Calculated properties

| compound | space group | method | result |
|---|---|---|---|
| KTl2CuCl5 (potassium thallium copper chloride) | I4cm | r2SCAN+U+rVV10 | Vzz(Cu) -19.9 ×10²¹ V/m²; (Vxx − Vyy)/Vzz at the Cu site 0.18; unsigned quadrupole coupling constant (QCC) of Cu 106 MHz; highest Cu NQR frequency 53.2 MHz |
| RbCuAuCl6 (rubidium copper gold chloride) | P1 | r2SCAN+rVV10 | electron effective mass me* at 20° to [111] 8.6 mₑ; electron effective mass me* at 24° to [1−1−1] 11 mₑ; electron effective mass me* at 5° to [01−1] 47 mₑ |
| intermetallic SrNiAl4 | Pmma | r2SCAN | plasma frequency ωp 3.29 eV; RMS Fermi velocity 5.29 ×10⁵ m/s; interconnect figure of merit ρλ 27.4 ×10⁻¹⁶ Ω m²; ωp,min 2.96 eV; maximum plasma energy ħω_p 3.54 eV; electrical resistivity times electron mean free path (ρ·λ) for transport along the best axis 24.7 ×10⁻¹⁶ Ω m² |
| intermetallic Ta6NiGa2 | P-62m | r2SCAN | bulk modulus K 208 GPa |
| Ba3PaZr2O9 (barium protactinium zirconium oxide) | P-3m1 | r2SCAN | formation energy from the elements -3.5 eV/atom |
| Nb5Ge3 | P63/mcm | r2SCAN | plasma frequency ωp 2.16 eV; RMS Fermi velocity 2.46 ×10⁵ m/s; interconnect figure of merit ρλ 28.4 ×10⁻¹⁶ Ω m²; ωp,min 1.89 eV; maximum plasma energy ħω_p 2.61 eV; electrical resistivity times electron mean free path (ρ·λ) for transport along the best axis 21.3 ×10⁻¹⁶ Ω m² |
| V2P3O10 | P2_1/m | r2SCAN+U | elastic shear modulus 59.5 GPa; Young's modulus (Y) 154 GPa; lateral contraction ratio ν 0.29; ρ_calc 3.37 g/cm³; bulk modulus −V(∂P/∂V) 121 GPa; elastic anisotropy (universal index) 0.84 |
| Ca2Ni7InP3 | I-4m2 | r2SCAN | theoretical energy gap 0.0 eV |
| C12H12Br2CdN2 | C2/c | r2SCAN+rVV10 | second-order elastic constant C44 1.3 GPa; second-order elastic constant C55 11.9 GPa; second-order elastic constant C66 2.4 GPa; second-order elastic constant C15 6.0 GPa; second-order elastic constant C25 -1.1 GPa; second-order elastic constant C35 1.9 GPa |
| Rb2SrMgI6 (rubidium strontium magnesium iodide) | R-3 | r2SCAN+rVV10 | Vzz(I) 19.1 ×10²¹ V/m²; (Vxx − Vyy)/Vzz at the I site 0.05; unsigned quadrupole coupling constant (QCC) of I 318 MHz; highest I NQR frequency 95.2 MHz |
| C9H17B9FeO2 | P-1 | r2SCAN+rVV10 | E_hull 280 meV per atom; cohesive energy Ec 4.78 eV/atom; ρ_calc 1.47 g/cm³ |
| intermetallic Nb2Mn3Ga | C2 | r2SCAN | second-order elastic constant C11 237 GPa; second-order elastic constant C12 60.5 GPa; second-order elastic constant C13 50.5 GPa; second-order elastic constant C22 244 GPa; second-order elastic constant C23 61.2 GPa; second-order elastic constant C33 277 GPa |